crystal	method	remark	result
Ag(110) grown on LiZnP(110), fit 2	r2SCAN+rVV10	this method failed a lab check: work of separation	work of separation 1.13 J/m²
film of NiSi(111) on Al2Ge2O7(100)	r2SCAN+rVV10 with HSE06 band edges	this method failed a lab check: a barrier's change between two metals on one substrate	electron barrier 2.52 eV; hole barrier 3.14 eV
SrMg2Sb2(0001) grown on LaSF(101), fit 3	r2SCAN+rVV10	-	work of separation 0.720 J/m²; shortest distance across 2.03 Å; interface dipole -0.353 eV
Fm-3m LiCl(100) on P-1 In4Sn3O12(001)	r2SCAN+rVV10	-	work of separation 0.656 J/m²; shortest distance across 1.84 Å; interface dipole -0.629 eV
Co2B(110) grown on BiF3(010)	r2SCAN+rVV10	-	shortest distance across 2.00 Å; interface dipole -0.539 eV
hexagonal C(0001) grown on Ir(111)	r2SCAN+rVV10	-	work of separation 0.579 J/m²; shortest distance across 3.45 Å; contact potential -1.58 eV
Pnnm FeP2(101) on Pm-3m BaSnO3(100)	r2SCAN+rVV10	-	work of separation 2.24 J/m²; shortest distance across 1.64 Å; interface dipole 0.540 eV
MgF2(100)/Mg3NF3(100) heterointerface	r2SCAN+rVV10 with HSE06 band edges	-	valence offset (film less substrate) -3.66 eV; conduction offset (film less substrate) 0.487 eV